1. trigonal HfZr$_2$CN$_2$ (P3m1), titanium substituting for hafnium (TiHf), 1 in 4: PBE D(E) averaged from about 0.4 eV below to about 0.4 eV above E$_F$ 0.311 states/eV per atom
2. trigonal SiGe$_7$ (P3m1): PBEsol unit cell dimension a 3.982 Å, c-axis length 13.04 Å
3. CrMnAs$_2$, film with its surfaces parallel to the (010) planes, about 12 Å thick (on the ordered crystal's own axes): revPBE E$_{vac}$ − E$_F$ 3.28 eV
4. trigonal Ga$_2$CO(11$\bar{2}$0) surface (P3m1), 6.6 Å film: PBE+D3 E$_{vac}$ − E$_{VBM}$ 5.14 eV
5. K4HgAs2 (R-3m): AM05 formation energy per atom -0.49 eV per atom
6. Cd2SeTe (R3m), (11-20) surface, 4.5 Å film: optB88-vdW electron affinity (EA) 3.59 eV
7. bcc metallic silver: PBEsol (remark: doubtful) D(E) averaged from about 0.4 eV below to about 0.4 eV above E$_F$ 0.270 states/eV per atom
8. monoclinic WMoTe$_4$ (Cm): PBE+D3(BJ) unit cell dimension a 13.83 Å, b 3.499 Å, c-axis length 6.061 Å, mass density 9.043 g/cc, average distance from each atom to its closest neighbor 2.712 Å, β (conventional cell) 98.41 deg
9. orthorhombic InAl$_2$P$_3$ (Imm2): PBE formation energy per atom -0.49 eV per atom
10. tetragonal YInV$_2$O$_8$ (I$\bar{4}$): PBEsol hole eff. mass (directional harmonic avg.) 2.240 mₑ, Hill shear modulus 49.45 GPa, Young's modulus E in the Hill approximation 134.2 GPa, frequency of the highest optical mode at Γ in the computed cell 817.9 cm⁻¹, YVO$_4$–InVO$_4$ mixing energy (I41/a endmembers as reference) 5.923 meV/atom, Voigt-Reuss-Hill Poisson ratio ν$_{VRH}$ 0.357
11. rhombohedral CdInAlO$_4$ (R3m), silver substituting for cadmium (AgCd), 1 in 4: LDA net magnetic moment of the simulation cell (spin only) 1 μB, max. atomic spin moment m$_s$ 0.307 μB
12. WSSe (P-3m1), sheet, 1 layer: PBE (remark: doubtful) E$_{vac}$ − E$_{VBM}$ 4.97 eV
13. monoclinic Ti$_3$Co$_2$NiSiGe$_2$ (Pm): vdW-DF-cx (remark: doubtful: it includes the strain energy of another functional's geometry) formation energy per atom -0.70 eV per atom
14. rhombohedral Ge$_5$Si$_9$ (R3m): PBEsol unit cell dimension a 3.896 Å, c-axis length 66.74 Å
15. trigonal Pb$_3$Hf$_2$TiO$_9$ (P3m1): mBJ hole eff. mass (directional harmonic avg.) 0.754 mₑ
16. SnSi2CGe2 (Imm2): PET-MAD-S 1.6 (machine-learned potential) Hill shear modulus 61.10 GPa, Young's modulus E in the Hill approximation 150.1 GPa